| formula | space group | system | method | remark | result |
|---|---|---|---|---|---|
| Ge2Ga2Te5 | P-3m1 | +1% biaxial strain in the (0001) plane, other dimensions held | r2SCAN+rVV10 | - | nearest-neighbor distance averaged over all atoms 2.828 Å; smallest first-neighbour distance of germanium 2.895 Å; distance from germanium to the furthest atom in its first coordination sphere 2.961 Å |
| cubic Fe6Al2O (iron aluminum oxide) | Fm-3m, cubic | 120-degree spin ordering | DFT-PBEsol | - | nearest-neighbor distance averaged over all atoms 2.042 Å |
| tetragonal MnFe8Pt3Pd4 intermetallic | P4mm, tetragonal | in the unit cell of MnFe8Co3Pd4 | DFT-PBEsol | - | nearest-neighbor distance averaged over all atoms 2.513 Å; mean radius of the first coordination shell around the platinum site 2.619 Å |
| cubic W6NiGa intermetallic | Pm-3, cubic | +3.6% biaxial strain in (110), no Poisson relaxation | DFT-r2SCAN | - | nearest-neighbor distance averaged over all atoms 2.589 Å; smallest first-neighbour distance of tungsten 2.507 Å; distance from tungsten to the furthest atom in its first coordination sphere 3.142 Å |
| CeRhIn | P-62m | +1.5% biaxial strain in the (0001) plane, other dimensions held | DFT-r2SCAN | - | nearest-neighbor distance averaged over all atoms 2.893 Å; smallest first-neighbour distance of rhodium 2.762 Å; distance from rhodium to the furthest atom in its first coordination sphere 3.044 Å |
| tetragonal Hf5Se4 (hafnium selenide) | I4/m, tetragonal | in the unit cell of Hf5Te4 | DFT-r2SCAN | - | nearest-neighbor distance averaged over all atoms 2.790 Å; average Se-site bond length (6 nearest neighbors) 2.849 Å |
| TiMnPt2 | P4/mmm | on the lattice of ZrMnPt2 | DFT-PBEsol | doubtful | nearest-neighbor distance averaged over all atoms 2.794 Å; average Ti-site bond length (12 nearest neighbors) 2.797 Å |
| tetragonal Sr3AsClBr2 | P4/mmm, tetragonal | +1% biaxial strain in (001), no Poisson relaxation | DFT-HSE06 | - | nearest-neighbor distance averaged over all atoms 3.118 Å; smallest first-neighbour distance of chlorine 3.118 Å; distance from chlorine to the furthest atom in its first coordination sphere 3.118 Å |
| tetragonal Zr6IrCo intermetallic | I4/mmm, tetragonal | in the unit cell of Ti6IrCo | DFT-r2SCAN | - | nearest-neighbor distance averaged over all atoms 2.688 Å; mean radius of the first coordination shell around the zirconium site 2.898 Å |
| cubic HfMnCoRh intermetallic | F-43m, cubic | +1% [001] uniaxial strain, lateral dimensions fixed | DFT-r2SCAN | - | nearest-neighbor distance averaged over all atoms 2.691 Å; smallest first-neighbour distance of hafnium 2.691 Å; distance from hafnium to the furthest atom in its first coordination sphere 2.691 Å |
| orthorhombic FePtPd3Ir3 intermetallic | Pmm2, orthorhombic | in the unit cell of FePtPd3Ni3 | DFT-r2SCAN | - | nearest-neighbor distance averaged over all atoms 2.605 Å; average Ir-site bond length (12 nearest neighbors) 2.648 Å |
| rhombohedral CdZn5S6 (cadmium zinc sulfide) | R3, rhombohedral | +4.5% [11-20] uniaxial strain, lateral dimensions fixed | DFT-HSE06 | - | nearest-neighbor distance averaged over all atoms 2.391 Å; smallest first-neighbour distance of sulfur 2.365 Å; distance from sulfur to the furthest atom in its first coordination sphere 2.562 Å |
| pyrite-type ZnO2 | - | +3% [111] uniaxial strain, lateral dimensions fixed | DFT-HSE06 | - | nearest-neighbor distance averaged over all atoms 1.686 Å; smallest first-neighbour distance of zinc 2.126 Å; distance from zinc to the furthest atom in its first coordination sphere 2.142 Å |
| tetragonal Ca2ZnWO6 (calcium zinc tungsten oxide) | I4/m, tetragonal | in the unit cell of Sr2ZnWO6 | DFT-r2SCAN | - | nearest-neighbor distance averaged over all atoms 2.062 Å; average Ca-site bond length (12 nearest neighbors) 2.830 Å |
| trigonal ZrP2O6H2 | P-3m1, trigonal | in the unit cell of ZrP2O6F2 | r2SCAN+D3(BJ) | - | nearest-neighbor distance averaged over all atoms 1.524 Å; mean radius of the first coordination shell around the hydrogen site 1.392 Å |
| orthorhombic POI3 | Pmn21, orthorhombic | +1.5% [001] uniaxial strain, lateral dimensions fixed | HSE06+D3 | - | nearest-neighbor distance averaged over all atoms 2.036 Å; smallest first-neighbour distance of iodine 2.410 Å; distance from iodine to the furthest atom in its first coordination sphere 2.908 Å |